An ordered monolayer of the carboxylic acid C13H23F3O2 (R-COOH → RCOO* + H*, R = 12,12,12-trifluorododecyl, H* on a surface anion) on bare (001) surface of the monoclinic polymorph of HfO2 (1-molecule cell, 3.79 molecules/nm²) was studied in BEEF-vdW on rev-vdW-DF2 geometries (remark: this kind of calculation missed its lab check; such changes were mostly too negative; the surface may rebuild to a lower form; includes a rearrangement of the surface), where its change in work function on coating (the step in the vacuum level, with no band bending) equals -0.67 eV.
polar orthorhombic (Pca21) ZrO2 with Mg on 6.25% of the cation sites and Ta on 12.5% of the cation sites (zero stress, single Zr26Ta4Mg2O64 SQS, single domain, axis 1 ∥ long axis, axis 3 ∥ P (fluorite reference)) was studied in r2SCAN+rVV10 (remark: not checked against measurements), where its piezoelectric constant d33 equals -2.7 pm/V, its piezoelectric constant d31 equals -4.5 pm/V, its piezoelectric constant d32 equals -2.8 pm/V, its piezoelectric constant d15 equals -3.6 pm/V, its piezoelectric constant d24 equals 8.8 pm/V and its piezoelectric constant d33,f of a clamped film (along c) equals -4.74 pm/V.
Rh on Si's site in Si2CN4 (Aea2) was studied in DD-RSH-CAM (remark: the carriers may be the host's own; a charge may not be stable; a further charge may be stable), where its highest stable charge equals 3 e.
The ligand transfer Cl* + Hacac → acac* + HCl, which hands acac to a top Ga atom (originally bonded to 3 N and 2 Cl) on GaN(0001) with Cl:Ga(top) = 3:4 (periodic surface cell, 1.05 nm² in area) was studied in RPBE//r2SCAN+rVV10 (remark: not checked against measurements; includes a rearrangement after desorption; other bonds change too; the polar slab has an unscreened field), where its desorption energy of the gaseous product equals -1.11 eV.
interstitial oxygen in amorphous InGaZnO4 quenched at 3 K/ps (at a site where it rests at charge 0 as a peroxide ion, with O bonded to Ga at 2.01 Å, In at 2.19 Å, In at 2.30 Å, and O bonded to Zn at 1.96 Å, In at 2.42 Å) was studied in HSE06 (relaxed in HSE06) (remark: a learned potential made the glass; not checked against measurements, and a related check on crystals missed; one site in one model), where its effective correlation energy U equals -0.41 eV.
the reactant complex of the gas-phase abstraction Cu(dmap)2 + CH3 → Cu(CH3N(CH3)CH2C(CH3)O)(dmap) + CH4 (singlet; dmap: 1-dimethylamino-2-propoxide) was studied in r2SCAN-D4//ωB97X-D3(BJ) (remark: not checked against measurements), where its enthalpy at 298 K relative to the separated reactants equals -72.5 kJ/mol.
Within r2SCAN, the N-vacancy pair (N_O–V_O) in rhombohedral LaAlO3 (R-3c, rhombohedral) (global-minimum configuration found for each charge state) (remark: rough, as the host's stress is far from linear; not checked against measurements) is found to have a lowest principal value of the elastic dipole (positive if it expands the crystal) (charge +1, Fermi level at the valence band top) of -3.0 eV, a middle principal value of the elastic dipole (positive if it expands the crystal) (charge +1, Fermi level at the valence band top) of 3.7 eV and a highest principal value of the elastic dipole (positive if it expands the crystal) (charge +1, Fermi level at the valence band top) of 4.9 eV.
Within r2SCAN-D4/SMD//B3LYP-D4, the aqueous cleavage of the Si-C bond of Si(OSiH3)2(OH)-CH3 (a cluster model of a low-k organosilicate) by water (3 further explicit waters, in pure water, an alternative to the lowest path found, dissociative path) (remark: this method missed its lab check; rough, as a constrained structure stands in for a saddle) is found to have a Gibbs energy barrier at 25 °C (largest rise from the reactants or any minimum reached first) of 187.4 kJ/mol.
Within HSE06-D3(BJ)//r2SCAN+rVV10, the reaction NH3(g) → NH2* + H* (dissociative adsorption; NH2 goes to the Ga atom and H to the Sb atom) at two bonded surface atoms (bare Ga and bare Sb) on clean (110)-oriented GaSb surface (slab model with a 1.58 nm² lateral cell) (remark: not checked against measurements) is found to have an adsorption energy before reaction (negative if bound) of -1.24 eV and a reaction energy (from the separated reactants to the product) of 0.30 eV.
An In atom (with a share of the trapped electrons; neighbours O at 2.14, 2.24 and 2.30 Å; H at 2.10 Å; nearest metal Ga at 2.62 Å; 1.52 Å from the defect) at an O vacancy holding one H (charge -1; as H on metal; the missing O was bonded to 1 In and 2 Ga; nearest metals In at 1.5 Å, Ga at 2.1 Å, Ga at 2.1 Å, In at 3.2 Å and Ga at 3.4 Å) in amorphous In-Ga oxide (In:Ga = 2:1) was studied in HSE06 ΔSCF on r2SCAN geometries (remark: not checked against measurements; a learned potential made the glass; the structure isn't a minimum in HSE06; it may ionize in a larger cell; metals trap two of the electrons, and in HSE06 such forms are almost never as stable as charge +1; without the cell's charged background, about 0.2 eV higher per unit of positive charge), where its core-level In 3d binding-energy shift (relative to its element's mean in the defect-free film) equals -0.29 eV.
Within r2SCAN, substitutional Rh on the Mg site (Rh_Mg) in rock-salt MgO (charge state +1) (remark: such values missed their lab check) is found to have an initial-state O 1s binding-energy shift from the perfect crystal (mean over 6 atoms 2.1 Å from the defect's centre) of 1.27 eV.
The F-Ge pair (F_O–Ge_La) in A-type La2O3 (global-minimum configuration found for each charge state) was studied in DD-r2SCAN (remark: not checked against measurements), where its lowest principal value of the elastic dipole (positive if it expands the crystal) (charge +2, Fermi level at the valence band top) equals -9.2 eV, its middle principal value of the elastic dipole (positive if it expands the crystal) (charge +2, Fermi level at the valence band top) equals -6.4 eV and its highest principal value of the elastic dipole (positive if it expands the crystal) (charge +2, Fermi level at the valence band top) equals 5.4 eV.
A Si atom (bonded to 2 Si and 2 Ti of the surface) of reacted SiCl2 (split into Si (on Si and Ti) and 2 × Cl (on Ti)) on bare C54-TiSi2(001) (coverage 0.64 per nm²) was studied in r2SCAN ΔSCF on r2SCAN+rVV10 geometries (remark: not checked against measurements; the thin slab distorts; the surface is metastable, as it has a lower form; other products may be lower), where its core-level Si 2p3/2 binding-energy shift (relative to Si bonded to 2 Cl in gaseous SiCl2, after adding the adsorbate-free surface's work function) equals -7.25 eV, its initial-state part of the Si 2p3/2 shift (relative to Si bonded to 2 Cl in gaseous SiCl2, after adding the adsorbate-free surface's work function) equals -3.28 eV and its final-state (screening) part of the Si 2p3/2 shift (relative to Si bonded to 2 Cl in gaseous SiCl2, after adding the adsorbate-free surface's work function) equals -3.97 eV.
aqueous dissociation ([Au(C2H5NO2)(OH)(H2O)2]^2+ = [Au(C2H4NO2)(OH)(H2O)]^+ + H2O + H^+) (ligand, in any protonation state: glycinate) was studied in PBE0-D3(BJ)/SMD//B3LYP-D4 with 12 explicit outer waters (remark: the same calculation in ωB97M-V/SMD missed its lab check; the method's mean absolute error on like measurements is 2.2 log units; a structure keeps a stray imaginary mode), where its pKa at 25 °C equals -5.4.
A Zn atom (bonded to 3 O; to 4 O without the defect; 2.57 Å from the defect) at an O vacancy with one H 4.3 Å away (charge -1; as H on metal; the missing O was bonded to 2 In and 2 Zn; the metals nearest to the vacant site are In at 1.7 Å, Zn at 1.9 Å, Zn at 2.0 Å, Zn at 2.6 Å and Zn at 3.3 Å) in amorphous indium gallium zinc oxide with an atomic ratio of In:Ga:Zn = 1:1:2 was studied in r2SCAN (remark: such values missed their lab check; a learned potential made the glass; it may ionize in a larger cell; metals trap two of the electrons, and in HSE06 such forms are almost never as stable as charge +1; includes a lasting rearrangement of the glass), where its quadrupole coupling C_Q of ⁶⁷Zn equals 56.0 MHz and its field-gradient asymmetry η equals 0.16.
Within LAK ΔSCF on r2SCAN geometries, a Ga atom (with a share of the trapped electrons; neighbours O at 1.88, 1.96, 2.00 and 2.22 Å; nearest metal In at 2.86 Å; 1.57 Å from the defect) at an O vacancy with one H 2.1 Å away (charge -1; as H on metal; the missing O was bonded to 2 In and 1 Ga; the metals nearest to the vacant site are Ga at 1.6 Å, In at 2.0 Å, In at 2.2 Å, In at 3.7 Å and Ga at 3.7 Å) in amorphous In-Ga oxide (In:Ga = 1:1) (remark: not checked against measurements; a learned potential made the glass; it may ionize in a larger cell; metals trap two of the electrons, and in HSE06 such forms are almost never as stable as charge +1; without the cell's charged background, about 0.2 eV higher per unit of positive charge) is found to have a core-level Ga 2p binding-energy shift (relative to its element's mean in the defect-free film) of -0.92 eV.
Within HSE06 on r2SCAN geometries, CdTe (F-43m) at a substitutional Cu doping level of 9.0×10²⁰ cm⁻³ (Cd-site dopant fraction x = 6.25%) (regular array of uncharged dopant atoms, r2SCAN+rVV10-optimized cell of the undoped host, spin-orbit effects omitted) (remark: this method missed its lab check) is found to have a calculated change in the band gap on doping (between the host-like band edges) of -0.118 eV.
Within HSE06-D3(BJ)//r2SCAN+rVV10 with a CCSD(T) cluster correction, the reaction O-AlMe2* + H2O2 → O-AlMe(OOH)* + CH4 (co-reactant's ligand exchange; following O-H* + AlMe3 → O-AlMe2* + CH4; the grafted Al is bonded to one O and one OH of the surface) on OH-terminated α-cristobalite SiO2(101) with 4.9 OH nm⁻² as single silanols (simulation box cross-sectional area: 1.63 nm2) (remark: not checked against measurements) is found to have an adsorption energy before reaction (negative if bound) of -0.78 eV, a reaction energy (from the separated reactants to the separated products) of -1.30 eV and a reaction energy (from the separated reactants to the adsorbed products, before desorption) of -1.08 eV.
A Ga atom (bonded to 4 O at 1.81 to 1.89 Å) in amorphous oxide of In and Ga in the atomic ratio 1:2 (melt-quench model no. 4, without defects) was studied in LAK on r2SCAN geometries (remark: such values missed their lab check; a learned potential made the glass), where its quadrupole coupling C_Q of ⁷¹Ga equals -12.2 MHz.
Within ωB97X-D3(BJ), the TS for the homogeneous vapor-phase exchange of ligands that converts MoO2Br2 and GeH4 into MoH(O)2Br and GeH3Br (on the singlet surface) is found to have a magnitude of the imaginary frequency of 265 cm-1, a Mo-Ge distance (additional bond between the two reactants) of 3.25 Å, a Mo-Ge Mayer bond order (additional bond between the two reactants) of 0.18 and a total Hirshfeld charge on the first reactant's atoms of -0.15 e.
the neutral complex [Pb(HPO4)(H2O)5] in water (pentagonal pyramidal, singlet, ligand bound by 1 phosphoryl O, protonated at phosphoryl O; ligand, in any protonation state: phosphate) was studied in B3LYP-D4/C-PCM with 12 explicit outer waters, where its mean bond length from Pb to the ligand's phosphoryl O equals 2.337 Å, its mean bond length from Pb to water equals 2.729 Å, its number of hydrogen bonds donated to the outer waters equals 7 and its number of hydrogen bonds accepted from the outer waters equals 9.
Within PW6B95-D3(BJ)//ωB97X-D3(BJ), the ligand-exchange pathway from TaHF4 + SiH4 to TaH2F3 + SiH3F in the gas phase (remark: not checked against measurements) is found to have an activation enthalpy at 298 K (from separated reactants, singlet path) of 75.0 kJ/mol.
Within r2SCAN+rVV10//rev-vdW-DF2, the reaction ZrCp2* + H* → Zr(Cp)* + CpH* on Al-terminated D023-ZrAl3(110) (remark: this method puts whole depositions too far uphill) is found to have a reaction energy (each species adsorbed separately) of -0.14 eV.
Within r2SCAN, cleavage through a sheet of Sb on Si sites in the (100) plane of cubic Si (Fd-3m, cubic) (antimony sheet concentration 1.69/nm², equivalent to 1 in every 4 primitive planar cells, neutral supercell, to be split at an interlayer distance of 1.36 Å, Sb in the still intact crystal) is found to have a Bader charge of Sb of -0.44 e, a shortest Sb-Si distance of 2.559 Å and an expansion normal to the sheet of 0.09 Å.
The Si-vacancy pair (Si_Al–V_N) in wurtzite AlN (charge -1, spin 1/2, about Cs symmetry, nucleus: Al with 3 N at 1.93 to 1.95 Å, 2.71 Å from the atom with the most spin, mean of 2 alike) was studied in r2SCAN on HSE06 geometries (remark: the sign means little, as η is near 1), where its quadrupole coupling eQVzz/h of ²⁷Al equals 5.83 MHz.
Within binary-encounter-Bethe (BEB) theory on G0W0 levels//ωB97X-D3(BJ), gaseous Zr(OMe)4(CO) (name: carbonyltetramethoxozirconium) (remark: not checked against measurements) is found to have a total electron-impact ionization cross section at 70 eV of 27.3 Å², a total electron-impact ionization cross section at 100 eV of 27.2 Å², a total electron-impact ionization cross section at 200 eV of 22.4 Å², a total electron-impact ionization cross section at 500 eV of 13.6 Å² and a total electron-impact ionization cross section at 1000 eV of 8.32 Å².
Within rev-vdW-DF2, a layer of atomic F on the Mo/Si-terminated tetragonal MoSi2(110) surface (9.3 fluorine atoms per square nanometer) (remark: this method missed its lab check on pure metals; metastable, as a structure with a displaced host atom lies lower) is found to have a mean adsorption energy per F atom (F taken from gaseous HF minus ½ H2, negative if exothermic) of -0.83 eV.
Within HSE06, substitutional S on the O site (S_O) in HfZrO4 (Pc, monoclinic) (polar orthorhombic phase, Hf and Zr in alternate (001) planes, charge -1, spin 1/2, on the O site with 1 Hf and 2 Zr at a mean 2.11 Å, about C1 symmetry, nucleus: Hf with 7 O at 2.06 to 2.24 Å, 3.29 Å from the atom with the most spin) (remark: hardly checked against measurements for such a metal; the isotropic part lacks core polarization) is found to have a principal ¹⁷⁷Hf hyperfine value (smallest in size) of 14.2 MHz, a principal ¹⁷⁷Hf hyperfine value (middle in size) of 16.6 MHz and a principal ¹⁷⁷Hf hyperfine value (largest in size) of 16.9 MHz.
antipolar o-HfO2 (Pbca) with 6.25% Ba cation substitution compensated by 3.12% vacancies on the O sublattice (0% biaxial strain relative to the polar phase's (001) plane, lowest-energy orientation for this phase, one Hf30Ba2O62 SQS cell) was studied in HSE06 on r2SCAN+rVV10 geometries (remark: not checked against measurements), where its highest filled level relative to the polar Pca21 film's (aligned at the anions) equals -0.11 eV and its lowest empty level relative to the polar Pca21 film's (aligned at the anions) equals 0.19 eV.
aluminum- and hydrogen-doped tetragonal HfO2 (space group P42/nmc) with Al on 6.25% of the cation sites and H on 3.12% of the anion sites (stress-free, Hf30Al2O62H2 SQS supercell, one configuration) was studied in HSE06 on r2SCAN+rVV10 geometries (remark: not checked against measurements), where its highest filled level relative to the polar Pca21 phase's (aligned at the anions) equals -0.01 eV and its lowest empty level relative to the polar Pca21 phase's (aligned at the anions) equals 0.31 eV.
Within rev-vdW-DF2, Mo(PhMe)2 adsorbed on Mo(110) precovered with 9.1 NH per nm² (slab area 1.75 × 10⁻¹⁴ cm² per cell) (remark: this method missed its lab check on clean surfaces; the layer has a lower arrangement that the search missed) is found to have an adsorption energy (negative if bound) of -0.88 eV and a change in adsorption energy from the clean surface (positive if weaker) of 1.18 eV.
Within r2SCAN, a V_O filled by one H in amorphous In-Zn-O, In:Zn = 5:1 (total charge -1, r(H–In)₁ = 1.75 Å, r(H–In)₂ = 2.37 Å, r(H···O) = 2.58 Å to the nearest O) (remark: a learned potential made the glass; this method's wavenumbers just missed their lab check) is found to have a highest harmonic wavenumber of H of 1642 cm-1 and a Bader charge of H of -0.39 e.